crystal; method; result
dissociation step *Ru(CO)2 → *Ru(CO) + *CO on the (10-15) facet of Ru; harmonic transition-state theory on RPBE//rev-vdW-DF2; "decadic logarithm of the forward rate coefficient in s⁻¹ at 200 °C 11.8; decadic logarithm of the forward rate coefficient in s⁻¹ at 300 °C 11.9; decadic logarithm of the forward rate coefficient in s⁻¹ at 400 °C 12.0; log10 of the reverse rate constant in s⁻¹ at 300 °C, per site at unit coverages 13.1"
elementary step CCHCHCHCC* + O* → CCCHCHCC* + OH* on Mo(321); harmonic transition-state theory on RPBE//rev-vdW-DF2; "log10 of the forward rate coefficient in s⁻¹ per surface site at 200 °C, for unit coverages of the reactants -4.8; log10 of the forward rate coefficient in s⁻¹ per surface site at 300 °C, for unit coverages of the reactants -1.7; log10 of the forward rate coefficient in s⁻¹ per surface site at 400 °C, for unit coverages of the reactants 0.5; log10 of the reverse rate constant in s⁻¹ at 300 °C, per site at unit coverages 0.4"